Calculated properties

Within r2SCAN+rVV10, trigonal CaSb2O6(10-12) covered by tetragonal TiAl3(112) (remark: this method failed a lab check: work of separation) is found to have a W_sep of 2.52 J/m².
Within r2SCAN+rVV10, orthorhombic MoP2(010) covered by tetragonal Ni2B(101) is found to have a W_sep of 2.91 J/m², a shortest film–substrate distance of 2.06 Å and a contact potential of 0.0772 eV.
R-3c InF3(10-14) on F-43m InAs(110) was studied in r2SCAN+rVV10, where its W_sep equals 0.983 J/m², its shortest film–substrate distance equals 2.18 Å and its interface dipole potential equals 1.36 eV.
Within r2SCAN+rVV10 with HSE06 band edges, monoclinic Ag2SiS3(10-1) deposited on cubic Ge(111), coincidence cell 2 is found to have a valence band offset (film relative to the substrate) of -1.72 eV and a conduction band offset (film relative to the substrate) of 0.120 eV.